Calculated properties

C21N (P-1, #2) | r²SCAN+rVV10 | bulk modulus: 166 GPa
Sc2PtS4 (C2/c, #15) | r²SCAN+rVV10 | theoretical lowest direct bandgap: 1.39 eV
FeVO3 (R-3), transition: Curie | r²SCAN+U fit to orders | Weiss temperature θ from a fit to spin-configuration energies: -580 K | width of the magnon spectrum from mapping the energies of magnetic orders onto a spin model: 207 meV | spin wave stiffness coefficient from exchange constants fitted to spin configurations: 340 meV Å²
NiMg3Sb (P2_1/m, #11) | r²SCAN+rVV10 | V/N: 20 Å³ per atom
YNbF6 (Pm) | r2SCAN meta-GGA | formation energy per atom: -3.7 eV atom⁻¹
Co2Mo3C (P4_132, #213) | r2SCAN meta-GGA | formation energy per atom: 0.1 eV atom⁻¹
Tc4Ti6Sr15O35 (Immm, #71) | r2SCAN meta-GGA | total magnetic moment per atom: 0.0 Bohr magnetons per atom
Sc2LaN3 (P-3m1, #164) | r2SCAN meta-GGA | theoretical electronic band gap: 0.2 eV
niobium oxide phosphate (NbO(PO4)) (P4_12_12, #92) | r2SCAN meta-GGA | G-modulus: 40 GPa | Young's modulus (Y): 106 GPa
Mn3BaS4 (Pnma, #62) | r2SCAN meta-GGA | crystal density: 3.77 g cm⁻³ | energy relative to competing phases: 125 meV per atom | cohesive energy of the solid: 4.28 eV atom⁻¹
Ruddlesden-Popper distrontium titanate (I4/mmm, #139) | AFQMC on cohesion (with the RPA's size correction) | cohesive energy from auxiliary-field quantum Monte Carlo: 5.99 eV atom⁻¹ | fraction of the cohesive energy due to electron correlation: 37 %
SnCuSc (F-43m, #216), (110) surface | r2SCAN meta-GGA | vacuum work function: 4.1 eV
MoVC (Pmn2_1, #31) | r2SCAN meta-GGA | V/N: 12 Å³ per atom
CrP2O6 (I4/mmm) | r²SCAN+U+rVV10 | largest local moment: 2.96 Bohr magnetons | net magnetization: 0.00 T | ferromagnetic stabilization energy relative to the lowest competing magnetic order: -161 meV per magnetic atom
GaInMn3As4 (P3m1, #156) | r²SCAN+rVV10 | V/N: 20 Å³ per atom
Al2Fe2NaH12 (P-4m2, #115) | r2SCAN meta-GGA | V/N: 9 Å³ per atom